HSE06 gives zircon-type scandium phosphate (space group I4$_1$/amd) an ε(0) of 10.9.